Calculated properties

UAgCsTeS₂ in #63 by r²SCAN+rVV10 -> volume 31.6 Å³/atom
VAl₃O₆ in #33 by r²SCAN+U -> volume 9.4 Å³/atom